DFT results

We ran DFT-r2SCAN on a metal with a share of the trapped electrons at interstitial H (charge -1; with two electrons trapped on metals) in a-Ga-Zn-O (cation ratio Ga:Zn = 1:2) (remark: such values missed their lab check; a learned potential made the glass; some sites may ionize in a larger cell; most sites include a lasting rearrangement of the glass; most sites are probably less stable than at charge +1) and found that its size of the quadrupole coupling C_Q of ⁶⁷Zn (mean over 38 sites where that is Zn) is 25.8 MHz, its size of the quadrupole coupling C_Q of ⁶⁷Zn (lowest of 38 sites where that is Zn) is 13.3 MHz, its size of the quadrupole coupling C_Q of ⁶⁷Zn (highest of 38 sites where that is Zn) is 47.6 MHz, its scatter (1σ) of the size of the quadrupole coupling C_Q of ⁶⁷Zn (over 38 sites where that is Zn) is 9.0 MHz, its size of the quadrupole coupling C_Q of ⁶⁷Zn (mean over the 7 sites where it's bonded to 2 O) is 41.5 MHz and its size of the quadrupole coupling C_Q of ⁶⁷Zn (mean over the 30 sites where it's bonded to 3 O) is 22.5 MHz.
When the nearest metal to an H on metal at an O vacancy holding one H (charge +1) in a-In–Ga–Zn–O with cation ratio In:Ga:Zn = 3:1:1 is calculated with DFT-r2SCAN (remark: such values missed their lab check; a learned potential made the glass), the size of the quadrupole coupling C_Q of ⁶⁷Zn (mean over 6 sites where that is Zn) is 18.9 MHz, the size of the quadrupole coupling C_Q of ⁶⁷Zn (lowest of 6 sites where that is Zn) is 8.9 MHz, the size of the quadrupole coupling C_Q of ⁶⁷Zn (highest of 6 sites where that is Zn) is 31.2 MHz and the scatter (1σ) of the size of the quadrupole coupling C_Q of ⁶⁷Zn (over 6 sites where that is Zn) is 8.0 MHz.
We ran LAK on r²SCAN geometries on a metal with a share of the trapped electrons at interstitial H (charge -1; with two electrons trapped on metals) in amorphous InGaZnO4 (cooled at 3 K/ps) (remark: such values missed their lab check; a learned potential made the glass; some sites may ionize in a larger cell; most sites include a lasting rearrangement of the glass; most sites are probably less stable than at charge +1) and found that its size of the quadrupole coupling C_Q of ⁶⁷Zn (mean over 6 sites where that is Zn) is 24.3 MHz, its size of the quadrupole coupling C_Q of ⁶⁷Zn (lowest of 6 sites where that is Zn) is 8.5 MHz, its size of the quadrupole coupling C_Q of ⁶⁷Zn (highest of 6 sites where that is Zn) is 48.2 MHz, its scatter (1σ) of the size of the quadrupole coupling C_Q of ⁶⁷Zn (over 6 sites where that is Zn) is 13.1 MHz, its size of the quadrupole coupling C_Q of ⁷¹Ga (mean over 11 sites where that is Ga) is 21.5 MHz and its size of the quadrupole coupling C_Q of ⁷¹Ga (lowest of 11 sites where that is Ga) is 8.0 MHz.
When the metal atom (of those within 4 Å) whose 1s level changes most at an O vacancy (charge +2) in amorphous In-Ga-Zn oxide (In:Ga:Zn = 2:1:2) is calculated with HSE06 on r²SCAN geometries (remark: such values missed their lab check; a learned potential made the glass; some sites include a lasting rearrangement of the glass), the size of the quadrupole coupling C_Q of ⁶⁷Zn (mean over 12 sites where that is Zn) is 29.9 MHz, the size of the quadrupole coupling C_Q of ⁶⁷Zn (lowest of 12 sites where that is Zn) is 18.4 MHz, the size of the quadrupole coupling C_Q of ⁶⁷Zn (highest of 12 sites where that is Zn) is 53.2 MHz, the scatter (1σ) of the size of the quadrupole coupling C_Q of ⁶⁷Zn (over 12 sites where that is Zn) is 13.5 MHz, the size of the quadrupole coupling C_Q of ⁶⁷Zn (mean over the 3 sites where it's bonded to 3 O) is 51.4 MHz and the size of the quadrupole coupling C_Q of ⁶⁷Zn (mean over the 9 sites where it's bonded to 4 O) is 22.8 MHz.
When the nearest metal to an H on metal at an O vacancy holding one H (charge +1) in amorphous In-Zn oxide (In:Zn = 1:3) is calculated with DFT-r2SCAN (remark: such values missed their lab check; a learned potential made the glass; some sites aren't minima in HSE06; some sites include a lasting rearrangement of the glass), the size of the quadrupole coupling C_Q of ⁶⁷Zn (mean over 20 sites where that is Zn) is 17.6 MHz, the size of the quadrupole coupling C_Q of ⁶⁷Zn (lowest of 20 sites where that is Zn) is 9.2 MHz, the size of the quadrupole coupling C_Q of ⁶⁷Zn (highest of 20 sites where that is Zn) is 38.9 MHz and the scatter (1σ) of the size of the quadrupole coupling C_Q of ⁶⁷Zn (over 20 sites where that is Zn) is 6.6 MHz.
When the nearest metal to an H on metal at an O vacancy holding two H (charge 0) in a-In–Ga–Zn–O with cation ratio In:Ga:Zn = 1:3:6 is calculated with HSE06 on r²SCAN geometries (remark: such values missed their lab check; a learned potential made the glass), the size of the quadrupole coupling C_Q of ⁶⁷Zn (mean over 7 sites where that is Zn) is 30.9 MHz, the size of the quadrupole coupling C_Q of ⁶⁷Zn (lowest of 7 sites where that is Zn) is 14.2 MHz, the size of the quadrupole coupling C_Q of ⁶⁷Zn (highest of 7 sites where that is Zn) is 45.2 MHz and the scatter (1σ) of the size of the quadrupole coupling C_Q of ⁶⁷Zn (over 7 sites where that is Zn) is 10.8 MHz.
We ran LAK on r²SCAN geometries on the nearest metal to an H on metal at interstitial H (charge -1) in a-In–Ga–Zn–O with cation ratio In:Ga:Zn = 1:2:1 (remark: such values missed their lab check; a learned potential made the glass; most sites include a lasting rearrangement of the glass; most sites probably have a lower form) and found that its size of the quadrupole coupling C_Q of ⁶⁷Zn (mean over 12 sites where that is Zn) is 23.3 MHz, its size of the quadrupole coupling C_Q of ⁶⁷Zn (lowest of 12 sites where that is Zn) is 11.3 MHz, its size of the quadrupole coupling C_Q of ⁶⁷Zn (highest of 12 sites where that is Zn) is 36.8 MHz, its scatter (1σ) of the size of the quadrupole coupling C_Q of ⁶⁷Zn (over 12 sites where that is Zn) is 7.5 MHz, its size of the quadrupole coupling C_Q of ⁶⁷Zn (mean over the 9 sites where it's bonded to 3 O and 1 H) is 23.9 MHz and its size of the quadrupole coupling C_Q of ⁶⁷Zn (mean over the 3 sites where it's bonded to 4 O and 1 H) is 21.4 MHz.